DFT results

With SG4, we obtain for monoclinic Al1 Br4 Hg1 Sn1 Tl1 (Cm, no. 8) a V/N of 30.2 Å3/atom.